First-principles data

CsKNaLiTe2 (Pmm2)
functional: HISS
remark: doubtful: it includes the strain energy of another functional's geometry
E_mix (ref. CsKNa2Te2 and CsKLi2Te2, both P4mm): 19.91 meV/atom